Calculated properties

NH2 adsorbed on β-Si3N4(0001) with 6.0 Si-H and 6.0 NH per nm², coverage 0.67 per nm², intact / ωB97M-V//r²SCAN+rVV10 (remark: not checked against measurements; at best metastable, as a reacted form is lower in r2SCAN+rVV10) / adsorption energy (negative if bound): -0.31 eV
HfO₂ (#29), nitrogen-aluminum pair (N_O–Al_Hf), charge -1, spin 1/2, on the O site with 3 Hf at a mean 2.10 Å, about C1 symmetry, nucleus: O with 4 Hf at 2.12 to 2.27 Å, 2.91 Å from the atom with the most spin / DD-PBE0 on HSE06 geometries (remark: the electron may be partly the host's own) / isotropic hyperfine interaction with the oxygen-17 nucleus: -5.77 MHz / anisotropic ¹⁷O hyperfine coupling constant b (A∥ = a + 2b): -3.16 MHz / eQV_zz/h at the ¹⁷O nucleus: -1.10 MHz / spin density integrated over the atom's Voronoi cell: 0.019 electrons
GaN, vacancy-manganese pair (V_Ga–Mn_Ga), charge +2, spin 5/2, about Cs symmetry, nucleus: Mn with 4 N at 1.68 to 1.87 Å, part of the defect and with the most spin / HSE06 (remark: transition-metal guests' couplings missed their lab check; a state with opposed spins is lower; the ground state is unsure; the orbital term is left out, and may be large) / lowest-magnitude ⁵⁵Mn principal HFCC Aii: -9.77 MHz / principal value of A(⁵⁵Mn) with the second-largest magnitude: -24.9 MHz / ⁵⁵Mn principal hyperfine coupling constant (largest in magnitude): -61.0 MHz / core-polarization contribution to the ⁵⁵Mn isotropic hyperfine constant: -108 MHz
ZnO(0001) (wurtzite, hydroxylated, 5.6 bridging OH/nm²), Zn atom (in HOZn; bonded to O, and to 2 O of the surface) of the adsorbed product of the step O-ZnEt* + OH → O-Zn(OH)* + Et (earlier: ZnEt2 binds at O-H and loses Et as C2H6), adsorbate coverage of 0.92 per nm² / r²SCAN ΔSCF on r²SCAN+rVV10 geometries (remark: its lab check passed, but had no case like this; the slab has an unscreened polarization field; the product may have lower forms) / Zn 2p3/2 final-state shift vs. the substrate line: 0.13 eV
reactant complex of the gas-phase protolysis Ru(EtCp)(dmpd) + HCOOH → Ru(HCOO)(dmpd) + EtCpH, singlet; EtCpH: 1-ethylcyclopentadiene, dmpd: 2,4-dimethylpentadienyl / PBE0-D3(BJ)//ωB97X-D3(BJ) (remark: not checked against measurements) / H_rel (298 K, separated reactants as zero): -40.4 kJ/mol
thermal ALD of Mo5Si3 on Si-terminated Mo5Si3(110) from MoH2Cp2, then SiHCl3, then H2, doses: 10 Pa for 2 s then 100 Pa for 10 s then 100 Pa for 10 s, with 5 s purges / a mean-field microkinetic model on r²SCAN+rVV10//rev-vdW-DF2 (worse than guessing on published processes) (remark: this model missed its lab check; the model has no sink for the precursor's carbon, so any that stays limits growth; some by-products' volatility is assumed; no growth of Mo5Si3; that may be false, as this functional puts deposition too far uphill) / net areal density of Mo atoms added per cycle at 100 °C: 0.00 atoms/nm² / net areal density of Si atoms added per cycle at 100 °C: 0.00 atoms/nm² / net areal density of Mo atoms added per cycle at 200 °C: 0.00 atoms/nm² / net areal density of Si atoms added per cycle at 200 °C: 0.00 atoms/nm² / net areal density of Mo atoms added per cycle at 300 °C: 0.00 atoms/nm² / net areal density of Si atoms added per cycle at 300 °C: 0.00 atoms/nm²
W-doped MgZnO₂ (Pmc2₁), 6.25% W_Zn, 1.3×10²¹ cm⁻³, ordered alloy, periodic array of neutral dopants, at the undoped r2SCAN lattice, site symmetry 1, no spin-orbit coupling / r2SCAN (remark: not checked against measurements; another form is close in energy, and other methods may prefer it) / VBM energy of the doped crystal relative to the pristine VBM, after alignment at the host cores: -0.059 eV / spectral weight retained by the valence band edge: 83 % / W character of the VBM: 0.1 % / energy of the minority-spin valence band edge relative to the majority-spin edge: 0.004 eV
monoclinic ZrO₂, substitutional cobalt impurity at the zirconium site (Co_Zr), charge -1, spin 2, about C1 symmetry, nucleus: O with 3 Zr at 2.11 to 2.21 Å and 1 Co at 2.33 Å, 2.33 Å from the atom with the most spin / DD-PBE0 on HSE06 geometries / isotropic hyperfine interaction with the oxygen-17 nucleus: -7.36 MHz / anisotropic ¹⁷O hyperfine coupling constant b (A∥ = a + 2b): -2.35 MHz / eQV_zz/h at the ¹⁷O nucleus: -1.29 MHz / spin density integrated over the atom's Voronoi cell: 0.043 electrons
reaction Rh(C2H4)2(Cp)* → Rh(cyclo[CCHCHCHCH])(C2H4)2* + H* on Rh(211) precovered with 7.9 NH per nm², slab cell with a surface area of 1.78 nm² / rev-vdW-DF2 (remark: this method missed its lab check on clean surfaces' barriers; the clean surface was searched harder than the layer; it binds differently on the clean surface; the clean surface's value is doubtful) / ETS(covered) − ETS(clean), both relative to the gas phase: 2.59 eV
VN (#187), manganese diffusing by the vacancy mechanism, substituting for V, as a complex with a vacant V site / r2SCAN / net Bader charge of the Mn atom in the transition state: 1.21 e / magnetic moment of Mn at the transition state: 2.59 Bohr magnetons / saddle-point relaxation volume: 1.2 Å³ / minimum Mn-N distance at the transition state: 2.03 Å / minimum Mn-V distance at the transition state: 2.63 Å
interstitial O in amorphous InGaZnO4, at a site where it rests at charge 0 as a peroxide ion, with O bonded to Ga at 1.87 Å, Zn at 2.24 Å, and O bonded to Zn at 2.02 Å, Zn at 2.17 Å, In at 2.31 Å / HSE06 (remark: a learned potential made the glass; not checked against measurements, and a related check on crystals missed; a single hole may be bound too weakly; one site in one model) / (-1/-2) charge transition level below the CBM: 1.34 eV / (-1/-2) charge transition level above the VBM: 1.32 eV
the product complex of the gas-phase ligand exchange SnCl2 + BBr3 → SnBrCl + BBr2Cl, singlet / PW6B95-D3(BJ)//ωB97X-D3(BJ) (remark: not checked against measurements) / H_rel (298 K, separated reactants as zero): -50.8 kJ/mol
non-crystalline Ga₂O₃, O atom (bonded to 3 Ga at 1.79 to 2.19 Å), quenched structure 7, no defects / r2SCAN (remark: such values missed their lab check; a learned potential made the glass; the sign means little, as η is near 1) / ¹⁷O NMR quadrupolar coupling parameter C_Q: 4.30 MHz / EFG asymmetry parameter η: 0.94
GaAl₃P₄ (#215), substitutional iron impurity at the gallium site (Fe_Ga), ordered compound, μi set to the pure elements / rev-vdW-DF2 with HSE06 band edges (remark: not checked against measurements) / formation energy with the Fermi level at midgap: 1.89 eV / defect charge state q (EF at midgap): 0.00 e
α-quartz SiO₂ (#154), substitutional rhenium impurity at the silicon site (Re_Si), charge +1, spin 1, about C2 symmetry, nucleus: O with 1 Si at 1.66 Å and 1 Re at 1.82 Å, 1.82 Å from the atom with the most spin, mean of 2 alike / DD-PBE0 on HSE06 geometries / isotropic hyperfine interaction with the oxygen-17 nucleus: -5.99 MHz / anisotropic ¹⁷O hyperfine coupling constant b (A∥ = a + 2b): 5.82 MHz / eQV_zz/h at the ¹⁷O nucleus: -5.11 MHz / spin density integrated over the atom's Voronoi cell: 0.125 electrons
CH₃CH₂CH₃* dissociation to CH₃CH₂CH₂* + H* at the (111) surface of platinum / harmonic transition-state theory on RPBE//rev-vdW-DF2 / base-10 logarithm of the per-site reverse rate constant in s⁻¹ at 300 °C and unit coverages: 6.6 / log10 of the reactive sticking probability at 300 °C: -12.7
gas-phase reaction TaCl5(NCMe) → TaCl5 + MeCN, NCMe: acetonitrile / a collision-limit estimate on ωB97M-V//PBE0-D3(BJ) (remark: not checked against measurements) / log10(k∞,max/s⁻¹) at 200 °C: 8.8 / log10(k∞,max/s⁻¹) at 300 °C: 10.3 / log10(k∞,max/s⁻¹) at 400 °C: 11.4
gas-phase silylation NbH3Cp2 + SiH4 → NbH3(SiH3)Cp + CpH / PBE0-D3(BJ)//ωB97X-D3(BJ) (remark: not checked against measurements) / heat of reaction ΔH at 298 K: 269.5 kJ/mol
missing oxygen atom near the interface of o-HfO₂(100) on a-SiO₂, 1.8 Å into the orthorhombic HfO2 from interface 1, total charge 0, reaction: the O vacancy + H2 → 2 H on its cations / HISS (remark: one path at one site in one model; an end point may not be fully relaxed; more than one step, with one saddle converged; not checked against measurements) / Ea (forward): 0.55 eV
4H-SiC (#186), nitrogen-magnesium pair (N_C–Mg_Si), most stable geometry for each charge state / r2SCAN (remark: not checked against measurements) / algebraically smallest eigenvalue of Pij, the elastic dipole tensor, in the 0 charge state (positive if the crystal expands): 1.0 eV / median of the three elastic dipole tensor eigenvalues for the defect with charge 0 (positive when the crystal tends to expand): 6.1 eV / largest eigenvalue of the defect force-dipole tensor at charge 0 (positive when the defect expands the lattice): 10.6 eV
interstitial H near the interface of SiO2 on Si(001) under 1.5% biaxial compression, 5.7 Å into the amorphous SiO2 from interface 1, bonded to 1 O at charge +1, bonded to 1 Si at charge -1, Fermi level at the VBM of Si, against H2 molecules / r2SCAN (remark: one site in one model; its depth differs with its charge; not checked against measurements) / defect formation energy in charge state -1: 2.36 eV
non-crystalline In-Ga oxide of metal composition In:Ga = 3:1, O vacancy holding one H (charge 0; as H on metal; the missing O was bonded to 2 In and 1 Ga; nearest metals In at 2.0 Å, Ga at 2.2 Å, Ga at 2.9 Å, In at 3.3 Å and In at 3.6 Å) / HSE06 on r²SCAN geometries (remark: not checked against measurements; a learned potential made the glass; it may ionize in a larger cell; this form is never the stable one in HSE06) / rms width of the whole ESR spectrum from In, Ga and H hyperfine coupling: 718.5 mT / RMS field spread σB of the whole In, Ga and H EPR hyperfine pattern about its center of gravity (largest single-nucleus contribution excluded): 38.7 mT / spin participation number divided by the number of atoms in the cell (N ≈ 180): 0.025
TiAlN2 (I41/amd), interstitial Re, an ordered alloy / optB86b-vdW on r²SCAN geometries (remark: not checked against measurements) / E_sol(Re) vs. bulk Re: 10.82 eV
polar orthorhombic HfO₂ (space group Pca2_1) with 6.25% of the cations replaced by Ba and 6.25% by W, stress-free, one Hf₂₈Ba₂W₂O₆₄ SQS, monodomain, 1 = long axis, 3 = polarization direction with fluorite as the nonpolar reference / r2SCAN (remark: not checked against measurements; uncertain, as one strain is very soft) / piezoelectric modulus d33: -3.1 pm/V / piezoelectric modulus d31: -16.2 pm/V / piezoelectric modulus d32: -0.6 pm/V / piezoelectric modulus d15: -9.6 pm/V / piezoelectric modulus d24: 7.8 pm/V